Calculated properties

According to strained cells' stresses (r²SCAN+rVV10), CdGaSbTe (R3m) has a longitudinal modulus, as AMSET was given it of 78 GPa.